Calculated properties

OFR2 predicts that Ti2HfS4Se2 (Cm, No. 8) has a calculated minimum direct energy gap of 0.345 eV.
BEEF-vdW gives Al2SnSe (I-42d, No. 122) (at p = 4 GPa) a calculated minimum direct energy gap of 1.170 eV.
HSE gives Li6UO6 (R-3m, No. 166) a calculated minimum direct energy gap of 4.063 eV.
rev-vdW-DF2 predicts that Mo2SSe2Te (P3m1, No. 156) has a calculated minimum direct energy gap of 0.711 eV.
GW (G0W0@r2SCAN) gives C9H5N (P-1, No. 2) (at p = 1.5 GPa) a calculated minimum direct energy gap of 5.036 eV.
M06-2X gives Na3NO3Se (R3c, No. 161) a calculated minimum direct energy gap of 6.465 eV.
GW (G0W0@r2SCAN) predicts that HgGaCl4 (P-1, No. 2) (at p = 2 GPa) has a calculated minimum direct energy gap of 5.043 eV.
vdW-DF-cx gives Rb4HgP2 (R-3m, No. 166) a calculated minimum direct energy gap of 1.135 eV.
As measured, unstrained BaO (NaCl type, Fm-3m) has a smallest direct gap of 3.98 eV (single crystal, 2 K, direct gap at X point). GGA-PBEsol predicts that NaCl-type BaO (+4.5% [001]/[110] shear strain) has a calculated minimum direct energy gap of 1.883 eV.
r²SCAN predicts that SrZrO3 (Pnma, No. 62) (+2.4% strain along [100], no Poisson relaxation) has a calculated minimum direct energy gap of 4.237 eV.
HSE predicts that MgHgTe2 (C2/c) has a calculated minimum direct energy gap of 2.063 eV.
r²SCAN gives Ca2Nb2O7 (C2/m) (-2% biaxial strain in the (001) plane) a calculated minimum direct energy gap of 4.618 eV.
GGA-PBEsol predicts that Ag2SrCaMg2Si2N6 (C2, No. 5) has a calculated minimum direct energy gap of 1.568 eV.
WC predicts that LiNbCoAl (F-43m) (-0.8% uniaxial strain along [110]) has a calculated minimum direct energy gap of 0.951 eV.
HSE03 predicts that Ge2In2S5 (P-3m1, No. 164) has a calculated minimum direct energy gap of 1.079 eV.
When SrTiO3 (Pm-3m) is measured, the smallest direct gap is 3.75 eV (cubic perovskite). HSE predicts that cubic SrTiO3 (Pm-3m) has a calculated minimum direct energy gap of 3.626 eV.